YI2F in Immm
functional: r2SCAN+rVV10
first-neighbor distance r(Y–F): 2.16 Å
first-neighbor distance r(Y–I): 3.03 Å

Na3Ho2ErS6 in C2/m, monoclinic
functional: r²SCAN
first-neighbor distance r(Er–S): 2.72 Å
first-neighbor distance r(Ho–S): 2.73 Å
first-neighbor distance r(Na–S): 2.90 Å

Sc8Zr2In in C2/m
functional: r²SCAN
first-neighbor distance r(Sc–Zr): 3.12 Å
shortest Sc–Sc bond length: 3.17 Å
first-neighbor distance r(Sc–In): 3.18 Å

Y2Cu2Zn in P4/mbm, tetragonal
functional: r²SCAN
shortest Cu–Cu bond length: 2.46 Å
first-neighbor distance r(Y–Cu): 2.80 Å
first-neighbor distance r(Cu–Zn): 2.90 Å

Sc4PdZn in P4/mmm, tetragonal
functional: r²SCAN
first-neighbor distance r(Sc–Pd): 2.85 Å
first-neighbor distance r(Sc–Zn): 2.90 Å

La2Y3Sc in C2/c, monoclinic
functional: r²SCAN
first-neighbor distance r(Y–Sc): 3.25 Å
shortest La–La bond length: 3.48 Å

Cu3Ag in P4/nmm, tetragonal
functional: r²SCAN
shortest Cu–Cu bond length: 2.48 Å
first-neighbor distance r(Cu–Ag): 2.72 Å

NaLi3Pa4O12 in Im-3, cubic
functional: r²SCAN
first-neighbor distance r(Li–O): 2.13 Å
first-neighbor distance r(Pa–O): 2.18 Å
first-neighbor distance r(Na–O): 2.89 Å

KBBr3 in P2_1/c, monoclinic
functional: r2SCAN+rVV10
shortest B–B bond length: 1.70 Å
first-neighbor distance r(B–Br): 2.06 Å
first-neighbor distance r(K–Br): 3.32 Å

FeCo4Zn in Cmmm, orthorhombic
functional: r²SCAN
shortest Co–Co bond length: 2.37 Å
first-neighbor distance r(Co–Zn): 2.48 Å
first-neighbor distance r(Fe–Co): 2.48 Å

BaPbNiF6 in P3, trigonal
functional: r2SCAN+U
first-neighbor distance r(Ni–F): 2.00 Å
first-neighbor distance r(Pb–F): 2.45 Å
first-neighbor distance r(Ba–F): 2.69 Å

K3La2PaS6 in C2/m, monoclinic
functional: r2SCAN+rVV10
first-neighbor distance r(Pa–S): 2.79 Å
first-neighbor distance r(La–S): 2.91 Å
first-neighbor distance r(K–S): 3.16 Å